First-principles data

revPBE+D3(BJ) run on monteponite (CdO), (001) facet, thickness t = 7.0 Å (remark: doubtful: it includes the strain energy of another functional's geometry) finished: surface energy = 0.95 J/m² [experimental value: CdO (Fm-3m): mean surface energy = 0.5 J/m² (rough surface enthalpy from heat of dissolution of powder, heat of solution calorimetry)]
DFT-LDA run on tetragonal AlInN2 (I-42d), neutral point defect V_N, calculated in a cell of 32 atoms finished: largest shift of a host atom = 0.188 Å
DFT (PBEsol) run on tetragonal Cr5VSi2 (P-4m2) finished: density of states within about 0.4 eV of the Fermi level = 0.630 states/eV per atom, energy of mixing from V3Si and Cr3Si in the Pm-3n structure = -26.99 meV/atom
revTPSS run on rutile GeO2 (P42/mnm), point defect Sb_Ge, site fraction 1/8 (remark: doubtful: it includes the strain energy of another functional's geometry) finished: substitution energy = 2.38 eV
DFT (PBE) run on orthorhombic Ta2O5 (Cmmm), (010) facet, thickness t = 19.7 Å finished: electron affinity = 4.63 eV [experimental value: Ta2O5 (phase not stated): electron affinity = 3.3 eV]
DFT (PBEsol) run on monoclinic BiSbTe3 (C2/m) (remark: doubtful: it relaxed to a cell whose proportions differ from the given one's by over 8%) finished: density of states within about 0.4 eV of the Fermi level = 0.282 states/eV per atom
DFT (PBEsol) run on orthorhombic Pb4TeS2Se (Pmmm) (remark: doubtful: the cell and its end members may not have kept one structure) finished: energy of mixing from Pb4S3Se and Pb4Te3Se in the Pmmm structure = 42.61 meV/atom
DFT-LDA run on monoclinic VHfSe4 (P2/m), free-standing 2D crystal, 1-layer (remark: doubtful: it includes the strain energy of another functional's geometry) finished: formation energy = -0.88 eV per atom
DFT (PBE) run on monoclinic AlGa7As8 (Cm), neutral point defect V_Ga (site 1 of 5), calculated in a cell of 32 atoms finished: mean outward shift of the defect site's first shell of neighbours = -0.178 Å, largest shift of a host atom = 0.234 Å
DFT (PBE) run on BaLaFe2O6 (Fm-3m) (remark: doubtful: it includes the strain energy of another functional's geometry) finished: formation energy = -2.24 eV per atom
r2SCAN meta-GGA run on AlB2-type HfB2, neutral point defect V_B, calculated in a cell of 24 atoms finished: mean outward shift of the defect site's first shell of neighbours = 0.041 Å, largest shift of a host atom = 0.041 Å
r2SCAN meta-GGA run on SrCa2Cu3O6 (P2/m), Cl substituting for O (site 1 of 2), 1 in 12 finished: substitution energy = 1.91 eV